First-principles data

Calculations on TiMgB (P6_3/mmc) (NM calculation) with r2SCAN yield a formation energy of -0.52 eV per atom.